Simulation summary

## Bi2S2ICl (space group Pmn21)
PBE+D3(BJ) results
mean atomic volume: 27.5 Å³/atom

## Li2Ga2AlGe (space group P1)
DFT (PBEsol) results
a: 4.217 Å
cell parameter along the b axis: 7.409 Å
lattice constant c: 7.912 Å
density: 3.985 g/cc
mean distance to the closest neighbouring atom: 2.615 Å
avg. distance from Ge to its 7 NNs: 2.655 Å